Simulation summary

amorphous InGaZn4O7 with an amorphous HfO2 overlayer, Hf atom (bonded to 7 O at 2.00 to 2.31 Å; 2.4 Å from the defect's centre; 1.4 Å into the amorphous HfO2 from the interface) at an O vacancy with added 2 H (charge +4; 0.5 Å into the amorphous InGaZn4O7 from the interface) in a stack by PBEsol ΔSCF on HSE06 geometries (remark: atoms' shifts narrowly missed their lab check; one small model of the interface; includes a wider rearrangement of the stack; an unsure alignment; atoms move off their sites; the passivant doesn't stay bonded at the defect; the defect has rebonded away from its first site; the frozen core made Hf's shifts 21% too large in test molecules) => change in the same atom's Hf 4f binding energy on introducing the defect 0.55 eV, Hf 4f initial-state shift referenced to the same atom without the defect 0.62 eV, contribution of final-state screening to the hafnium 4f XPS shift compared with the same atom without the defect -0.07 eV
CH3N(CH2)CH2CH2N(CH3)CH3 on the Al/Co-terminated (110) surface of CoAl at an initial AlCl coverage of 4.4 nm⁻², periodic surface cell of 0.91 square nanometres by r2SCAN+rVV10//rev-vdW-DF2 (remark: the same calculation in rev-vdW-DF2 missed its lab check on clean surfaces; the slab's lower magnetic state isn't used) => formation energy w.r.t. CH4(g) + NH3(g) + H2(g) 5.59 eV, ΔΔE_ads vs. clean surface (positive = weaker binding) 0.37 eV
aqueous cleavage of the Si-O bond of SiH(SiH3)2-OH (a cluster model of silicon) by F⁻, 1 M etchant, 3 more waters treated explicitly, associative channel by ωB97M-V/SMD//B3LYP-D4 (remark: this method missed its lab check) => electronic energy ΔE of the product complex referenced to the free reactants 23.7 kJ mol⁻¹
BaTiO3 (perovskite, 8 f.u. cell, 2 Y in place of Ba, 2 Al in place of Ti), one fully relaxed SQS supercell, Cm symmetry, apc ≤ bpc ≤ cpc by PBEsol on r2SCAN+rVV10 geometries (remark: this method missed its lab check) => high-frequency dielectric constant along a 5.79, ε∞ along b 5.79, high-frequency dielectric constant along c 5.53
Ti2AlC (P63/mmc), Zn on Al's site by RPBE on r2SCAN geometries (remark: not checked against measurements) => solution energy of Zn relative to bulk Zn and bulk Al 0.66 eV
the reaction Rh(C2H4)2(acac)* → Rh(CH3C(O)CHC(CH2)O)(C2H4)2* + H* on Rh(211) precovered with 7.9 O per nm², 1.78 nm² cell, acac: acetylacetonate by rev-vdW-DF2 (remark: the surface itself rearranges) => dTS(C-H), breaking bond 1.58 Å, modulus of the imaginary harmonic frequency of the transition structure on a rigid slab 869 cm-1, transition-state net Bader charge of the adsorbate 0.55 e, E_ZPE(TS) − E_ZPE(IS) -0.15 eV
α-cristobalite SiO2(101) with 4.9 single silanols per nm², band of the O-H stretch of hydrogen-bonded OH bonded to Si (one mode per cell) at the reacting site before the step O-MoCl3(OH)* + H2O → O-MoCl2(OH)2* + HCl (earlier: MoCl5 binds at O-H and loses Cl as HCl, then H2O replaces the grafted group's Cl with OH, releasing HCl), 1.6 nm² cell by DFT-PBEsol (remark: not checked against measurements) => surface-normal component of the infrared intensity per cell 180 km/mol
Pca2₁ ZrO2 with 3.12% Zn on cation sites, compensated by vacancies on 1.56% of O sites, (001) film, equibiaxial strain 0%, one SQS realization (Zr31ZnO63), lowest unconstrained path found for polarization switching in 32 f.u. by HSE06 on r2SCAN+rVV10 geometries (remark: not checked against measurements) => barrier height for polarization switching 26.5 meV per formula unit
diamond-cubic Ge (Fd-3m), As on Ge's site next to a vacancy of Ge, net spin 1 μB at charge 0 and 0 μB at charge -1 by hybrid DFT (HSE06) (remark: the spin is unsure; depends on the cell's size) => ΔQ in the one-dimensional configuration coordinate diagram (0/-1) 2.73 amu^½ Å, peak atomic displacement for the 0/-1 charge-state pair 0.22 Å
a-In–Ga–Zn–O with cation ratio In:Ga:Zn = 2:3:1, In atom (bonded to 6 O; 2.70 Å from the defect) at interstitial H (charge +1; as a hydroxyl; nearest metals Ga at 2.4 Å, Ga at 2.6 Å, In at 2.7 Å, Ga at 2.8 Å and Ga at 3.0 Å) by LAK on r2SCAN geometries (remark: such values missed their lab check, which had only other elements; a learned potential made the glass) => ¹¹⁵In nuclear quadrupole coupling constant (C_Q) -184 MHz
copper at a Σ3 (112)[1-10] symmetrical tilt grain boundary in face-centered cubic aluminum, 1.28 at/nm² of solute by DFT (r2SCAN) (remark: this method missed its lab check) => ΔE_seg of the lowest-energy segregation site vs. the most stable bulk Al site (negative = favourable) -0.24 eV
rutile GeO2 (P42/mnm), Ir on Ge's site, charge 0, spin 1/2, about D2h symmetry, nucleus: Ir with 6 O at 1.94 to 1.97 Å, part of the defect and with the most spin by r2SCAN on HSE06 geometries (remark: transition-metal guests' couplings missed their lab check; the orbital term is left out, and may be large; the isotropic part lacks core polarization; in a test radical the isotropic part was over 25% off the all-electron value) => anisotropic ¹⁹³Ir hyperfine constant b (A∥ = a + 2b) -18.7 MHz
wurtzite AlN (P63mc), Mn on Al's site, charge -1, spin 5/2, about C3v symmetry, nucleus: Mn with 4 N at 2.06 to 2.08 Å, part of the defect and with the most spin by hybrid DFT (HSE06) (remark: not checked against measurements) => nuclear quadrupole coupling constant of ⁵⁵Mn 6.03 MHz, η_EFG 0.00
cubic MgO (Fm-3m, No. 225), Na-vacancy pair (Na(Mg)–V(Mg)), charge 0, spin 3/2, about Cs symmetry, nucleus: Mg with 6 O at 2.00 to 2.22 Å, 4.7 Å from the atom with the most spin by PBEsol on HSE06 geometries => ²⁵Mg nuclear quadrupole coupling constant 1.88 MHz, net spin within the atom's Voronoi cell 0.005 electrons
m-Hf0.5Zr0.5O2 (001) slab in vacuum (P21/c, 6 cation layers), Hf and Zr in alternate planes, 2×1 cell, bare, doped with 2 Ga for Hf and 1 O vacancy per 53 Å² cell, dopants in the middle layers by r2SCAN+rVV10 (remark: not checked against measurements; the doped film is only metastable) => dopant solution energy per Ga atom, β-Ga2O3 consumed and monoclinic HfO2 released 0.844 eV per Ga
amorphous gallium-zinc oxide (2:1 Ga:Zn), O atom (bonded to 1 Ga and 2 Zn at 1.80 to 1.97 Å), undefected host, quenched structure no. 7 by DFT (r2SCAN) (remark: such values missed their lab check; a learned potential made the glass) => ¹⁷O quadrupolar coupling constant C_Q 4.25 MHz, quadrupolar asymmetry 0.89
an antiparallel bilayer of CdCl2 with its upper layer shifted 5/12 of the cell's long diagonal from AbC CbA stacking, sites lettered from the bottom, anions in capitals, AbC AcB is at 1/3 by r2SCAN+rVV10 (remark: not checked against measurements) => E − E(AbC AcB) 8.00 meV per unit cell, vertical separation between the closest atomic planes of neighboring layers 3.053 Å, Δφ (electrostatic potential in vacuum, above minus below) -10.1 mV
hydrogenated amorphous silicon carbide (SiC:H) with 42% H (modelled as Si40C44H60), reaction Si-Si + HBr → Si-Br + H-Si of one molecule with one Si-Si bond, at one 2.39 Å bond picked as typical, with the attacked Si bonded to 1 H, 2 C and 1 Si, and the leaving Si to 2 C and 2 Si at angles of 95°, 115° and 130° to the bond, with the molecule beside it, before it reacts by r2SCAN+rVV10 (remark: the glass is a bond-switching model) => Si(attacked)–Si(leaving) distance 2.38 Å, internuclear distance r between the attacked silicon and the bromine of the attacking molecule 4.36 Å, d(Br_molecule–H_transferred) 1.44 Å, internuclear distance r from the migrating H to the leaving-group Si 7.16 Å
an antiparallel bilayer of CdI2-type ZnBr2 on ZrSe2 in AbC CbA stacking, sites lettered from the bottom, anions in capitals, strained to a common lattice by HSE06-D3(BJ) on r2SCAN+rVV10 geometries (remark: not checked against measurements; sensitive to the layer spacing, which this method didn't relax) => E − E(AbC AcB) 95.82 meV per unit cell
rutile TiO2, substitutional Cr on the Ti site, charge +1, spin 1/2, about C1 symmetry, nucleus: O with 1 Cr at 1.62 Å and 2 Ti at 2.22 Å, 1.62 Å from the atom with the most spin by r2SCAN on HSE06 geometries => ¹⁷O NQCC -1.12 MHz, net spin within the atom's Voronoi cell -0.106 electrons
gaseous AsMe2(NEtMe), name: (ethylmethylamino)dimethylarsine by ωB97M-V without VV10//ωB97X-D3(BJ) => dipole moment 0.90 D
dissociation of aqueous [Zr(C3H2O4)2(H2O)4] into [Zr(C3H2O4)2(OH)(H2O)2]⁻, H⁺ and H2O, ligand, in any protonation state: malonate by r2SCAN-D4/SMD//B3LYP-D4 with no outer waters and a literature proton hydration energy (remark: the same calculation in ωB97M-V/SMD missed its lab check; the method's mean absolute error on like measurements is 4.0 log units) => acidity constant pK_a at 25 °C -1.0
tetragonal W2N (I4_1/amd, No. 141), unsupported 1.18-nm-thick nanosheet with (001) faces, made, 18 atomic planes, both surfaces ending in W 0.14 Å above the adjacent N plane as cut by PBEsol + non-self-consistent spin-orbit coupling on rescaled r2SCAN geometries => DOS at EF 0.646 states/(eV atom)
polar orthorhombic HfO2 (space group Pca2_1) with compensating V_O on 1.56% of O sites and La on 6.25% of cation sites, the dopants filling adjacent cation planes normal to the b axis in turn, Hf30La2O63 periodic cell, no epitaxial constraint, relaxed lattice by r2SCAN+rVV10 (remark: not checked against measurements) => computed bandgap (counting any defect levels) 4.0 eV
non-crystalline Zr2Al2O7, reaction Zr-O + NH3 → Zr-NH2 + H-O of one molecule with one Zr-O bond, one representative 2.17 Å bond, the attacked zirconium having 7 O neighbours and the leaving O having 1 Al and 2 Zr neighbours at 97° and 107° from the bond, at the transition state by r2SCAN+rVV10 (remark: a learned potential made the glass; other bonds change too; the attacked bond doesn't fully break) => Zr(attacked)–O(leaving) distance 2.23 Å, internuclear distance r between the attacked zirconium and the nitrogen of the attacking molecule 2.98 Å, d(N_molecule–H_transferred) 1.57 Å, internuclear distance r from the migrating H to the leaving-group O 1.04 Å
nitrogen-vacancy–oxygen complex near the interface of SiO2-capped GaN(1-100), d_int = 0.5 Å (in GaN, from interface #1) by hybrid DFT (HSE06) (remark: one site in one model; shallow levels aren't counted) => charge state with minimum formation energy at the GaN VBM 1 e, stable charge state for the Fermi level at the GaN conduction band minimum -1 e
diffusion of the interstitial H along the Σ5 (210)[001] symmetric tilt grain boundary in diamond-cubic Si, q = 0 e by DFT (r2SCAN) (remark: not checked against measurements) => migration energy along [001] 0.38 eV
hafnon (HfSiO4), Si-H pair (Si(Hf)–H(i)), spin-1/2 center with charge +2 and roughly C1 symmetry by hybrid DFT (HSE06) => total spin-up minus spin-down population of the H atoms 0.00 electrons, total spin-up minus spin-down population of the Hf atoms -0.01 electrons, total spin-up minus spin-down population of the O atoms 1.03 electrons, total spin-up minus spin-down population of the Si atoms -0.01 electrons
cubic Ni3Al (Pm-3m, No. 221), Ni randomly substituted for Al, 12% of Al sites or 2.9 defects per 100 total sites, initial magnetic moments parallel by DFT-PBEsol (remark: any ferromagnetism of this host is weak, and may not be real) => average local moment magnitude 0.23 Bohr magnetons, maximum absolute atomic magnetic moment 0.68 Bohr magnetons
aqueous conversion of [La(H3SiO4)(OH)(H2O)6]⁺ (square antiprismatic, singlet, ligand bound by 1 O, protonated at O ×3) to [La(H3SiO4)(OH)(H2O)5]⁺ (capped trigonal prismatic, singlet, ligand bound by 1 O, protonated at O ×3), balanced by liquid water; ligand, in any protonation state: silicate by LC-ωPBE-D3(BJ)/SMD//B3LYP-D4 with no outer waters (remark: not checked against measurements) => standard Gibbs energy change (ΔG°, 25 °C) 2.8 kJ mol⁻¹
4H polytype SiC(11-20), adsorbed H coverage 1.9 nm⁻² on the initially clean surface, reaction 1/2 H2(g) → H(surface), in-plane supercell area: 1.07 nm2 by rev-vdW-DF2//r2SCAN+rVV10 (remark: r2SCAN+rVV10 missed its lab check on metals) => average reaction energy from zero to this coverage -1.20 eV
PtSSe/GaS (top/bottom) heterobilayer, AbbA CbA, PtSSe layer sequence S-Pt-Se from below, stacking listed bottom to top, anions in uppercase, layers strained to a common in-plane lattice constant by rev-vdW-DF2 (remark: not checked against measurements; sensitive to the choice of valence shells) => total energy minus that of the AbbA BaC structure -14.22 meV per unit cell, vertical separation between the closest atomic planes of neighboring layers 2.845 Å